Simulation summary

Formula & System & Method & Remark & (+3/+2) thermodynamic transition level above the valence band edge [eV] \\
\hline
an extra Ni atom in densified amorphous SiO2 & mean over cells' lowest sites & DD-PBE0 on r²SCAN geometries & not checked against measurements; the glass is a bond-switching model; charge or spin leaves the guest in some cells; an electronic state is unsure; this method may prefer other sites & 0.24 \\